First-principles data

r2SCAN gives CsDySb2Te5 [No. 62] (remark: 4f moments left out) a net magnetic moment of 0.00 μB/atom.

HSE06 gives Bi4CoRh3Te4 [No. 146] a calculated band gap of 0.40 eV.

r2SCAN predicts that SiSeS [No. 24] has a shear modulus of 20 GPa and a Young's modulus of 47 GPa.

strained cells' levels (r2SCAN, without spin-orbit coupling) gives tungsten telluride [No. 194] (temperature: 600, bands: hse06, carriers: holes, doping: 19) a holes' deformation potential of 3.9 eV.

r2SCAN gives Sc2TeS [No. 194] a ratio of the second-greatest to the greatest of the three principal plasma energies of 1, a share of sunlight that a flat surface absorbs of 49 %, a transmittance of daylight through a film 10 nm thick of 39 %, a plasmonic quality −ε1/ε2 at 633 nm of 0.00, a reflectance at 633 nm of 48 % and a contrast of the reflectance between polarisations at 633 nm of 6 points.

r2SCAN gives TaCrGe [No. 189] a mean ε2 of the transitions between bands from 800 to 2500 nm of 30.9, a mean absorption of a small sphere in water from 700 to 1350 nm of 3.9 μm² per μm³ and a mean absorption of a small sphere in water from 400 to 700 nm of 11.2 μm² per μm³.

r2SCAN predicts that CuPt-ordered InAlP2 [No. 160] has a formation energy of -0.53 eV/atom.

r2SCAN+U+rVV10 with independent particles and HSE06's gap gives DyCuO3 [No. 62] (gap: HSE06, wavelength: 589, thickness: 30) a spread of the onset of absorption between polarisations of 0.04 eV, an absorption coefficient at 589 nm of 0.00 per μm, a limiting solar efficiency of a film 30 nm thick of 10.0 % and an electronic permittivity by independent particles of 7.89.

r2SCAN+rVV10 predicts that Ba3Bi4 [Fdd2] has a shear modulus of 12 GPa and a Young's modulus of 32 GPa.

PBEsol predicts that V3Mo2Ge3 [No. 193] has a density of 8.04 g/cm³, an energy above competing phases of 202 meV/atom and a states at Fermi level of 0.96 per eV per atom.

DD-RSH-CAM with spin-orbit coupling gives Tl3SbS3 [No. 160] a calculated band gap of 1.65 eV. When it is measured, the band gap is 1.48 eV (direct).

r2SCAN+rVV10 gives the (010) facet of claudetite (diarsenic trioxide) an ionization energy of 6.28 eV.